Simulation summary

Stillinger-Weber (force field) run on Cd1 Hg1 S4 Zn2 [R3m, rhombohedral], -1.5% uniaxial strain along [11-20] finished: min. optical phonon freq. at Γ (imag. as negative) = 47.71 cm⁻¹